Simulation summary

MoSnSe4 [P3m1, trigonal] by PET-MAD-S 1.6 (machine-learned potential) (remark: doubtful: it includes the strain energy of another functional's geometry) → heat of formation -0.4 eV atom⁻¹
SrP2Cr2O8 [P1, triclinic] by PBE+U → heat of formation -2.7 eV atom⁻¹
CdAg4Sb2 [R-3m] by PBE → heat of formation 0.1 eV atom⁻¹
MoPtSe3Te [P3m1, trigonal] by PBE (remark: doubtful: it includes the strain energy of another functional's geometry) → heat of formation -0.3 eV atom⁻¹
GaAgC [F-43m, cubic] by PBEsol → heat of formation 1.1 eV atom⁻¹
PbHgSrSe3 [P-6, hexagonal] by PBE → heat of formation -0.5 eV atom⁻¹
CuAgBr2 [P-4m2, tetragonal] by PBE+D3(BJ) → heat of formation -0.3 eV atom⁻¹
CdSn3O4 [Amm2, orthorhombic] by PBE+D3(BJ) → heat of formation -1.2 eV atom⁻¹
Ga3InTe4 [P3m1, trigonal] by LAK (remark: doubtful: it includes the strain energy of another functional's geometry) → heat of formation -0.4 eV atom⁻¹
Ga5In3Sb8 [P3m1, trigonal] by PET-MAD-S 1.6 (machine-learned potential) → heat of formation -0.2 eV atom⁻¹
V2Sn2S7Se [Cm], spins ferromagnetic by PBE → heat of formation -0.5 eV atom⁻¹
MgPb2SeTe2 [P-3m1, trigonal] by PET-OMat-S (machine-learned potential) → heat of formation -0.6 eV atom⁻¹
SiGe3 [P3m1, trigonal] by PBE → heat of formation 0.0 eV atom⁻¹
CoMo2 [Fm-3m, cubic] by LDA (remark: not the ground state; doubtful: it includes the strain energy of another functional's geometry) → heat of formation 0.7 eV atom⁻¹
Zn2Mg5Se7 [Immm, orthorhombic] by rSCAN (remark: doubtful: it includes the strain energy of another functional's geometry) → heat of formation -1.2 eV atom⁻¹
GaAl2P3 [Cm] by optB88-vdW (remark: doubtful: it includes the strain energy of another functional's geometry) → heat of formation -0.6 eV atom⁻¹
B20 osmium monosilicide by PET-OMAD-S (machine-learned potential) → heat of formation -0.4 eV atom⁻¹ [observed: formation enthalpy = -65.2 kJ/mol (298 K)]
VTaNb2O8 [Cmm2, orthorhombic] by r2SCAN (remark: not the ground state; doubtful) → heat of formation -2.8 eV atom⁻¹
NiPd2AuSi4 [Pm, monoclinic] by MACE-MPA-0 (machine-learned potential) → heat of formation -0.3 eV atom⁻¹
TlGaAl2Sb4 [P-4m2] by PBE → heat of formation -0.1 eV atom⁻¹
Ga7P6As [Imm2, orthorhombic] by PBE → heat of formation -0.4 eV atom⁻¹
GaB2Sb2P [Amm2, orthorhombic] by r2SCAN+rVV10 → heat of formation 0.6 eV atom⁻¹
MnCoPtNi [Pmmm] by rev-vdW-DF2 (remark: doubtful: it includes the strain energy of another functional's geometry) → heat of formation -0.1 eV atom⁻¹
PbZnNCl [P3m1] by r2SCAN+D3(BJ) (remark: doubtful: it includes the strain energy of another functional's geometry) → heat of formation -0.3 eV atom⁻¹